First-principles data

Task: estimate the DFT-r2SCAN result for LaTa5N4 (C2/m).
Answer: formation energy -1.2 eV/atom

Task: estimate the DFT-r2SCAN result for Cs2Sr(TeO4)(TeO3) (P3m1).
Answer: formation energy -1.7 eV/atom

Task: estimate the DFT-r2SCAN result for GeSi2N4 (Pnma).
Answer: formation energy -0.8 eV/atom

Q: What does r2SCAN+rVV10 give for Cu5Se3 (P4_22_12)?
A: The formation energy is -0.1 eV/atom.

Task: estimate the r2SCAN+U result for epsilon-FeO(OH) (Pmn21).
Answer: formation energy -1.5 eV/atom
Experimentally, Fe2O3(H2O) (phase not stated) has a formation enthalpy of -267.2 kcal/mol, or -1.448 eV/atom (298 K).

Task: estimate the r2SCAN+D4 result for W26S53 (P1).
Answer: formation energy -0.9 eV/atom

Q: What does DFT-r2SCAN give for Ga2MoO5 (Pnnm)?
A: The formation energy is -2.0 eV/atom.

Task: estimate the DFT-r2SCAN result for As4TeO13 (Imma).
Answer: formation energy -1.0 eV/atom

Q: What does DFT-r2SCAN give for Ta2Mn2Fe2Si5 (Ibam)?
A: The formation energy is -0.4 eV/atom.

Task: estimate the DFT-r2SCAN result for CoRhIr2 (P4mm).
Answer: formation energy 0.0 eV/atom

Task: estimate the DFT-r2SCAN result for MoCr2Al8 (C2/m) (no spin).
Answer: formation energy -0.2 eV/atom

Task: estimate the r2SCAN+U result for Ni2Te3O8 (C2/c).
Answer: formation energy -1.2 eV/atom